Computed values

compound	system	functional	remark	result
gaseous GeCl(NMe2)2⁺	singlet, cation of: chlorobis(dimethylamido)germanium	ωB97X-D3(BJ)	-	E_ZPE 4.598 eV
gaseous CF2Br	name: bromodifluoromethyl radical	ωB97X-D3(BJ)	-	E_ZPE 0.270 eV
gaseous AsEt3⁺	doublet, cation of: triethylarsine	ωB97X-D3(BJ)	-	E_ZPE 5.420 eV
gaseous SnBr2⁺	doublet, cation of: tin dibromide	ωB97X-D3(BJ)	-	E_ZPE 0.039 eV
gaseous MoBr5⁺	singlet, cation of: molybdenum pentabromide	ωB97X-D3(BJ)	a ground state's spin is unsure	E_ZPE 0.137 eV; lowest harmonic vibrational wavenumber 13 cm-1; largest harmonic wavenumber 390 cm-1
gaseous c-C4H7F⁺	doublet, cation of: fluorocyclobutane	ωB97X-D3(BJ)	-	E_ZPE 2.744 eV
gaseous Ru(iPrCp)2	name: bis(isopropylcyclopentadienyl)ruthenium	ωB97X-D3(BJ)	-	E_ZPE 9.298 eV
gaseous NF2Cl⁻	doublet, in loosely held pieces, anion of: chlorodifluoroamine	ωB97X-D3(BJ)	-	E_ZPE 0.182 eV
gaseous AlHI2⁺	doublet, cation of: hydridodiiodoaluminium	ωB97X-D3(BJ)	-	E_ZPE 0.234 eV
gaseous MoH(CO)3	name: tricarbonylhydridomolybdenum	ωB97X-D3(BJ)	-	E_ZPE 0.822 eV; lowest harmonic vibrational wavenumber 81 cm-1; largest harmonic wavenumber 2136 cm-1
gaseous MoEt	name: ethylmolybdenum	ωB97X-D3(BJ)	-	E_ZPE 1.725 eV; lowest harmonic vibrational wavenumber 159 cm-1; largest harmonic wavenumber 3107 cm-1
gaseous TeEtCl⁻	doublet, anion of: chloro(ethyl)tellurium	ωB97X-D3(BJ)	-	E_ZPE 1.800 eV
gaseous SiPhF2⁺	singlet, cation of: difluoro(phenyl)silicon	ωB97X-D3(BJ)	-	E_ZPE 2.693 eV
gaseous AsH2(SiH3)	name: (silyl)arsine	ωB97X-D3(BJ)	-	E_ZPE 1.116 eV; lowest harmonic vibrational wavenumber 156 cm-1; largest harmonic wavenumber 2267 cm-1
gaseous GeH3(OH)⁺	doublet, cation of: hydroxygermane	ωB97X-D3(BJ)	-	E_ZPE 0.932 eV; lowest harmonic vibrational wavenumber 309 cm-1; largest harmonic wavenumber 3689 cm-1
gaseous OH⁻	singlet, anion of: hydroxyl radical	ωB97X-D3(BJ)	-	E_ZPE 0.235 eV; harmonic frequency 3790 cm-1
gaseous GeEtCl3⁺	doublet, cation of: trichloro(ethyl)germane	ωB97X-D3(BJ)	-	E_ZPE 1.850 eV
gaseous TaF3(OH)⁺	singlet, cation of: trifluoro(hydroxo)tantalum	ωB97X-D3(BJ)	-	E_ZPE 0.544 eV; lowest harmonic vibrational wavenumber 184 cm-1; largest harmonic wavenumber 3836 cm-1
gaseous TaO(NH2)⁺	doublet, cation of: amidooxotantalum	ωB97X-D3(BJ)	-	E_ZPE 0.788 eV; lowest harmonic vibrational wavenumber 278 cm-1; largest harmonic wavenumber 3616 cm-1
gaseous O3	name: ozone	ωB97X-D3(BJ)	-	E_ZPE 0.187 eV
gaseous As(OH)3⁺	doublet, cation of: trihydroxyarsine	ωB97X-D3(BJ)	-	E_ZPE 1.120 eV; lowest harmonic vibrational wavenumber 202 cm-1; largest harmonic wavenumber 3768 cm-1
gaseous SiH3(SMe)	name: (methanethiolato)silane	ωB97X-D3(BJ)	-	E_ZPE 1.759 eV
gaseous AlMePh⁻	singlet, anion of: methyl(phenyl)aluminium	ωB97X-D3(BJ)	-	E_ZPE 3.393 eV
gaseous InF3(CO)⁻	doublet, anion of: carbonyltrifluoroindium	ωB97X-D3(BJ)	the ion is at best metastable	E_ZPE 0.289 eV; lowest harmonic vibrational wavenumber 46 cm-1; largest harmonic wavenumber 1878 cm-1